Calculated properties

Compound, Space group, Method, Remark, Result
AgTl₅, I4/mcm, HSE06, without LO-TO splitting, highest Γ-point phonon frequency 93 cm⁻¹
Sb₄SeSTe₄, Pm, HSE06+D3, -, average volume per atom 30 A^3/atom
SnMoGe₂, Pmc2₁, r2SCAN, -, average volume per atom 21 A^3/atom
MgTiN₂, I4̄2d, r2SCAN, -, softest optical mode frequency at q = 0 (negative if unstable) 274.3 cm⁻¹